DFT results

According to rev-vdW-DF2, the reaction Ti(CH3)Cl3* → Ti(CH3)Cl2* + Cl* on Al-terminated γ-TiAl(110) precovered with 6.6 C2H5 per nm² (surface cell area 1.37 nm²) (remark: this method missed its lab check on clean surfaces' barriers; the barrier may be far too high, as the path may not begin at the reactant's lowest pose; the surface itself rearranges; the layer rearranges into a higher form than its reference, and a lower one may exist; may include a further rebuilding of the surface; the barrier may be far too high, as the top wasn't joined to the reactant; no saddle, as the path falls straight to the products) has an apparent activation energy along the proposed path, relative to the reactant in the gas phase of 1.18 eV.

According to r²SCAN+rVV10//rev-vdW-DF2, the reaction Ru(dmbd)(CO)3* → Ru(dmbd)(CO)2* + CO* on Ru(10-15) precovered with 5.9 CO per nm² (1.69 nm² cell, dmbd: 2,3-dimethylbutadiene) (remark: the same calculation in rev-vdW-DF2 missed its lab check on clean surfaces' barriers; any barrier to entering the layer is left out; no saddle, and the path may rise further) has an apparent activation energy along the proposed path, relative to the reactant in the gas phase of -4.81 eV.

At the RPBE//rev-vdW-DF2 level, the reaction Ir(C2H4)2(Cp)* → Ir(C2H4)(Cp)* + C2H4* on Ir(111) precovered with 1.2 (Cp) per nm² (surface cell area 1.61 nm²) (remark: no saddle was found on the path) shows an apparent activation energy along the proposed path, relative to the reactant in the gas phase of 2.14 eV.

At the r²SCAN+rVV10//rev-vdW-DF2 level, H₂O₂* → 2 OH* on W(110) (remark: the same calculation in rev-vdW-DF2 missed its lab check; no saddle, as the path falls straight to the products; a reactant or product has no intact minimum) shows an apparent activation energy along the proposed path, relative to the reactant in the gas phase of -0.97 eV.